compound; case; method; remark; result
thermal ZrBr4/AlI3/H2 ALD process for ZrAl3 on the Al-terminated (110) face of D0₂₃-type ZrAl3; doses: 10 Pa for 2 s then 100 Pa for 10 s then 100 Pa for 10 s, with 5 s purges; a mean-field microkinetic model on r²SCAN+rVV10//rev-vdW-DF2 (worse than guessing on published processes); "this model missed its lab check; saturation is unsure, as dense layers rebuild the surface; no growth of ZrAl3; that may be false, as this functional puts deposition too far uphill"; "net Al growth per cycle (100 °C) -0.012 atoms/nm²; net Zr growth per cycle (100 °C) 0.00 atoms/nm²; net Al growth per cycle (200 °C) 0.00 atoms/nm²; net Zr growth per cycle (200 °C) 0.00 atoms/nm²; net Al growth per cycle (300 °C) 0.00 atoms/nm²; net Zr growth per cycle (300 °C) 0.00 atoms/nm²"
thermal ALD of CuAl2 on Al/Cu-terminated θ-CuAl2(101) from Cu(P(CH3)3)(acac), then Al(C2H5)3; doses: 10 Pa for 2 s then 100 Pa for 10 s, with 5 s purges, acac: acetylacetonate; a mean-field microkinetic model on RPBE//rev-vdW-DF2 (worse than guessing on published processes); "this model missed its lab check; growth from the precursor alone may be false; the precursor already loosens a ligand as it lands; the model has no sink for the precursor's carbon, so any that stays limits growth; saturation is unsure, as dense layers rebuild the surface; no growth of CuAl2, with solid C favoured; that may be false, as this functional puts deposition too far uphill; the co-reactant alone keeps depositing its own metal"; "net Al growth per cycle (300 °C) 0.022 atoms/nm²; net Cu growth per cycle (300 °C) 0.0097 atoms/nm²"
thermal ALD of Ni2Al3 on Al-terminated Ni2Al3(10-11) from Ni(dmap)2, then Al(CH3)2Cl, then H2; doses: 10 Pa for 2 s then 100 Pa for 10 s then 100 Pa for 10 s, with 5 s purges, dmap: 1-dimethylamino-2-propoxide; a mean-field microkinetic model on rev-vdW-DF2 (worse than guessing on published processes); "this model missed its lab check; growth from the precursor alone may be false; the precursor already loosens a ligand as it lands; the model has no sink for the precursor's carbon, so any that stays limits growth; saturation is unsure, as dense layers rebuild the surface; the cycles deposit an excess of the co-reactant's metal, off the film's composition, with solid C favoured; the amount may depend on the film's assumed reach; the co-reactant alone keeps depositing its own metal; not yet steady"; "net Al growth per cycle (400 °C) 37 atoms/nm²; net Ni growth per cycle (400 °C) 3.7 atoms/nm²"
thermal ALD of CuAl on Al/Cu-terminated η2-CuAl(001) (axes b < c < a) from Cu(acac)2, then AlH(CH3)2; doses: 10 Pa for 2 s then 100 Pa for 10 s, with 5 s purges, acac: acetylacetonate; a mean-field microkinetic model on optB88-vdW//rev-vdW-DF2 (worse than guessing on published processes); "this model missed its lab check; growth from the precursor alone may be false; the precursor already loosens a ligand as it lands; the model has no sink for the precursor's carbon, so any that stays limits growth; saturation is unsure, as dense layers rebuild the surface; the cycles deposit an excess of the co-reactant's metal, off the film's composition, with solid Al2O3 favoured; the co-reactant alone keeps depositing its own metal; not yet steady"; "net Al growth per cycle (200 °C) 39 atoms/nm²; net Cu growth per cycle (200 °C) 2.8 atoms/nm²; net Al growth per cycle (300 °C) 4200 atoms/nm²; net Cu growth per cycle (300 °C) 0.47 atoms/nm²"
thermal ALD of NiAl on Al-terminated NiAl(100) from Ni(iPr-amd)2, then Al(C2H5)3; doses: 10 Pa for 2 s then 100 Pa for 10 s, with 5 s purges, iPr-amd: N,N'-diisopropylacetamidinate; a mean-field microkinetic model on r²SCAN+rVV10//rev-vdW-DF2 (worse than guessing on published processes); "this model missed its lab check; the model has no sink for the precursor's carbon, so any that stays limits growth; the cycles deposit an excess of the co-reactant's metal, with solid AlN favoured; the co-reactant alone keeps depositing its own metal"; "net Al growth per cycle (400 °C) 950 atoms/nm²; net Ni growth per cycle (400 °C) 0.00 atoms/nm²"